* Ba4SbPO (I4mm), valence-band holes: HSE06 + spin-orbit coupling highest power factor over relaxation time (300 K) 3.0 ×10¹⁰ W/(m K² s), highest power factor over relaxation time (600 K) 9.4 ×10¹⁰ W/(m K² s), highest power factor over relaxation time (900 K) 18 ×10¹⁰ W/(m K² s)
* Y2O2(O2) (C2/m): r²SCAN static dielectric constant 11.6
* BaLa2Se4 (Cmcm): r²SCAN+rVV10 highest phonon frequency 221 cm-1, highest longitudinal phonon frequency at gamma 221 cm-1, mean phonon frequency 111 cm-1, Debye temperature of the mean phonon frequency 213 K, widest phonon gap 0 cm-1, zero point energy 20.7 meV/atom
* YBiMg2O6 (R3), T/K = 600: r²SCAN median free path (heat carriers) 24 nm, median speed (heat carriers) 3.2 km/s, median lifetime (heat carriers) 6.9 ps
* InAlSb2 (I-42d), T/K = 600: r²SCAN+rVV10 lattice thermal conductivity 6.3 W/(m K), isotopically pure lattice thermal conductivity 6.3 W/(m K), lattice thermal conductivity in 100 nm grains 2.5 W/(m K), lattice thermal diffusivity 4.9 mm²/s, isochoric heat capacity 1.29 MJ/(m³ K), heat capacity weighted anharmonic linewidth percent of frequency 1.6
* AgAl5Se8 (P-42m), holes: HSE06 + spin-orbit coupling Seebeck coefficient at 900 K (doping 1e+18 per cm³) 725 μV/K, Seebeck coefficient at 900 K (doping 1e+19 per cm³) 527 μV/K, Seebeck coefficient at 900 K (doping 1e+20 per cm³) 329 μV/K, Seebeck coefficient at 900 K (doping 1e+21 per cm³) 135 μV/K
* scheelite-type ThGeO4, valence-band holes: HSE06 + spin-orbit coupling highest power factor over relaxation time (300 K) 26 ×10¹⁰ W/(m K² s), highest power factor over relaxation time (600 K) 34 ×10¹⁰ W/(m K² s), highest power factor over relaxation time (900 K) 35 ×10¹⁰ W/(m K² s)
* perovskite RbCuF3 (I4/mcm): HSE06 electronic permittivity 2.41, refractive index 1.55, birefringence 0.036, reflectance below the gap 0.047, electronic polarisability 5.42 Å³ per formula unit
* LiSrSbS3 (P21/c): r²SCAN mean on site force constant (Li) 24 N/m, mean on site force constant (Sr) 75 N/m, mean on site force constant (Sb) 166 N/m, mean on site force constant (S) 93 N/m
* CaAlO(BO3) (Ccc2), T/K = 300: r²SCAN lattice thermal conductivity (a) 3.7 W/(m K), lattice thermal conductivity (b) 2.9 W/(m K), lattice thermal conductivity (c) 4.7 W/(m K)
* Al2GeS (I-42d): r²SCAN rms displacement along one axis at 0 K (Al) 0.054 Å, rms displacement along one axis at 0 K (Ge) 0.043 Å, rms displacement along one axis at 0 K (S) 0.051 Å
* Nb2FePtSn2 (I-42d), valence-band holes: r²SCAN + spin-orbit coupling (remark: The undoped crystal's own electrons and holes change the coefficient by 10 μV/K or more up to 10¹⁸ per cm³ at 600 K and up to 10¹⁹ at 900 K, and the second set's often at heavier doping and lower temperature too. Those values, of which some even have their sign reversed, hang on the gap, and on giving electrons and holes the same relaxation time. HSE06 gives these bands a gap of 1.08 eV) Seebeck coefficient at 300 K (doping 1e+18 per cm³) 662 μV/K, Seebeck coefficient at 300 K (doping 1e+19 per cm³) 464 μV/K, Seebeck coefficient at 300 K (doping 1e+20 per cm³) 269 μV/K, Seebeck coefficient at 300 K (doping 1e+21 per cm³) 97 μV/K